DFT results

* zinc-blende GaAs in F-43m, interstitial Fe, charge +2, spin 2, about C3v symmetry, nucleus: As with 4 Ga at 2.51 to 2.52 Å and 1 Fe at 2.61 Å, 2.61 Å from the atom with the most spin: r²SCAN on HSE06 geometries (remark: the isotropic part lacks core polarization; in a test radical the isotropic part was over 25% off the all-electron value) isotropic ⁷⁵As hyperfine coupling a 12.7 MHz, axial ⁷⁵As hyperfine coupling b (A∥ = a + 2b) -3.64 MHz
* cubic diamond (C), Mg–As defect pair (Mg_{C}–As_{C}), charge 0, spin 1/2, about C3v symmetry, nucleus: As with 3 C at 1.83 to 1.84 Å and 1 Mg at 2.19 Å, part of the defect and with the most spin: DD-PBE0 on HSE06 geometries (remark: the isotropic part lacks core polarization) isotropic ⁷⁵As hyperfine coupling a 2438 MHz, axial ⁷⁵As hyperfine coupling b (A∥ = a + 2b) 103 MHz